DFT results

Calculations on CoAg2Cu (No. 160) with PET-OMat-S (machine-learned potential) yield a lowest optical phonon at the zone centre (negative if imaginary) of 53.68 cm⁻¹. With r²SCAN, we obtain for a neutral Ba monovacancy (site 1 of 2) in LiBa3Nb2O9 (No. 164) (45 atoms per supercell) a mean outward shift of the defect site's first shell of neighbours of 0.082 Å and a largest shift of a host atom of 0.128 Å. Calculations on SrFeN2(010) (No. 14) (15.3 Å thick film) with PBEsol yield a work function of 2.66 eV. With r²SCAN, we obtain for In4AlAs3Sb2 (No. 8) a volume of 29.9 Å³ per atom. With r²SCAN, we obtain for the (110) surface of CaY2Ru (P4/mmm) (9.6 Å film) a density of states within about 0.2 eV of the Fermi level of 0.930 states/eV per atom. Calculations on Bi incorporated on the Hf sublattice in hafnia (No. 137) (1 in every 16 substituted) with optB86b-vdW yield a net spin moment of the cell of 0.997 μB and a largest spin moment on one atom of 0.167 μB. With r²SCAN, we obtain for Cs2CdAsH(100) (No. 11) (7.2 Å thick film) a distance between the film's outermost nuclei of 4.740 Å and a shortest distance between two atoms of 1.871 Å. With PET-OMat-S (machine-learned potential), we obtain for the (11-20) surface of CeAl2Ge2 (P-3m1) (6.4 Å film) a surface energy of 0.81 J/m². Calculations on the (100) surface of Ti2TaW2Mo4 (C2/m) (19.1 Å film) with LDA (remark: doubtful: it includes the strain energy of another functional's geometry) yield a surface energy of 3.59 J/m². Calculations on TiNbMoAl (P4mm) with r2SCAN+D3(BJ)-ATM+SOC yield a theoretical band gap of 0.00 eV. Calculations on Sc5Ru4Ga (No. 123) with r2SCAN+rVV10 yield a density of states within about 0.2 eV of the Fermi level of 0.589 states/eV per atom. With optB88-vdW, we obtain for Ca6Pd2Ge(10-10) (No. 189) (13.4 Å thick film) a density of states within about 0.2 eV of the Fermi level of 0.825 states/eV per atom. With HSE06, we obtain for Cl substituting for I (site 3 of 3) in CuInBrI3 (P1) (1 in 15) a theoretical widest gap near the Fermi level of 2.835 eV and a theoretical gap between filled and empty levels of 2.835 eV. With r²SCAN, we obtain for K4AgAu3Zr2S8 (No. 5) (remark: doubtful: it includes the strain energy of another functional's geometry) an energy of formation of -1.11 eV per atom. With MACE-MPA-0 (machine-learned potential), we obtain for NbMo2Pt(110) (No. 40) (4.1 Å thick film) a surface energy of 2.37 J/m². With HSE06, we obtain for Cd incorporated on the Ga sublattice in pentamagnesium digallide (No. 15) (1 in every 8 substituted) a substitution energy of 0.35 eV.